Q: What does rev-vdW-DF2 give for the reaction Ru(tmm)(CO)3* + O* → Ru(CO)3* + CH2C(CH2)CH2O* on Ru(10-15) (tmm: trimethylenemethane) (remark: this method missed its lab check; the saddle is only one stage's, and another may be higher; a much lower path may exist; DFT didn't follow the whole path)?
A: The ETS − EIS, with the reactants adsorbed separately as the initial state is 2.89 eV.

Q: What does optB88-vdW//rev-vdW-DF2 give for the reaction CH2C(O)CHC(C)O* + O* → CH2C(O)CC(C)O* + OH* on Mo(321) (remark: the same calculation in rev-vdW-DF2 missed its lab check)?
A: The ETS − EIS, with the reactants adsorbed separately as the initial state is 1.73 eV.

Task: estimate the r²SCAN+rVV10//rev-vdW-DF2 result for the conversion of adsorbed RhCl(CO)₂ and adsorbed zinc into adsorbed Rh(CO)₂ and adsorbed ZnCl on Rh(111) (remark: the same calculation in rev-vdW-DF2 missed its lab check; close to its periodic image, so may depend on the cell's size; a lower path, on which other bonds change too, may exist; the slab's lower magnetic state isn't used).
Answer: ETS − EIS, with the reactants adsorbed separately as the initial state 0.55 eV

Task: estimate the r²SCAN+rVV10//rev-vdW-DF2 result for the conversion of adsorbed CHC(CF₃)O and adsorbed oxygen into adsorbed CC(CF₃)O and adsorbed OH on Ir(111) (remark: the same calculation in rev-vdW-DF2 missed its lab check).
Answer: ETS − EIS, with the reactants adsorbed separately as the initial state 1.54 eV